Computed values

r²SCAN+rVV10//rev-vdW-DF2 predicts that the reaction Al(CH3)2ClI* → Al(CH3)ClI* + CH3* on Al-terminated Al3Ti(110) (remark: the same calculation in rev-vdW-DF2 missed its lab check; further bonds break past the saddle) has an activation barrier from the adsorbed reactant of 1.15 eV.

ωB97M(2)//PBE0-D3(BJ) predicts that the gas-phase reaction AlH2Et → AlH3 + C2H4 (remark: the same calculation in ωB97M-V missed its lab check) has an activation enthalpy at 298 K (one step) of 124.4 kJ/mol.

transition-state theory on RPBE gives a single Co adatom on two layers of pseudomorphic Cu on Co(0001) (remark: not checked against measurements; the added element's arrangement is assumed; only a scale, as the barrier is under 3 kT) a rate per path of hopping in the easiest direction (25 °C) of 1.1e+12 s⁻¹, a rate per path of hopping in the easiest direction (100 °C) of 1.2e+12 s⁻¹, a rate per path of hopping in the easiest direction (250 °C) of 1.4e+12 s⁻¹ and a rate per path of hopping in the easiest direction (400 °C) of 1.5e+12 s⁻¹.

ωB97M-V//r²SCAN+rVV10 predicts that the etch reaction 1/2 Al2O3(s) + 3 Hhfac(g) → Al(hfac)3(g) + 1.5 H2O(g) of bulk crystalline Al2O3 (R-3c) (remark: only r2SCAN+rVV10 has a lab check's verdict) has an overall reaction energy per atom removed of -0.62 eV.